Simulation summary

1. θ-CuAl2 (-5 -3 4)/(-3 2 1) asymmetric 31° grain boundary doped with interstitial carbon, MLFF-screened site, rank 1 out of 95 counting from the most stable, areal solute concentration 0.91 atoms/nm²: RPBE (remark: not checked against measurements) impurity segregation energy measured from its most stable position in bulk CuAl2 (negative if trapped) -0.71 eV